Computed values

Calculations on the Nb-Pt compound Nb4Pt (Fmmm) (on the lattice of Nb4Ni) with GGA-PBEsol yield a calculated VBM–CBM gap of 0.00 eV. Calculations on Cd3 Se1 Te4 Zn2 (I-4m2) with SG4 yield an E_form of -0.36 eV/atom. Calculations on Ni4HgSb (nickel mercury antimonide) (C2/m) with SOGGA11 yield a volume of 14.9 A^3/atom. Calculations on the La-Cu-Ni compound La2CuNi2 (Immm) with vdW-DF-C09 yield a density of states N(E) averaged over approximately EF ± 0.2 eV of 0.796 states/eV per atom.